Task: estimate the r2SCAN+rVV10 result for the (11-22) surface of Y3Zr2Sb3 (P63/mcm).
Answer: work function φ 3.42 eV

Q: What does r2SCAN give for a trigonal Ti6O2N(11-22) slab (P-31m)?
A: The work function φ is 3.39 eV.

Q: What does r2SCAN give for an alpha-WB(112) slab (I41/amd)?
A: The work function φ is 4.78 eV.

Q: What does r2SCAN give for a tetragonal Nb4ZnSi(332) slab (P4/mcc)?
A: The work function φ is 4.19 eV.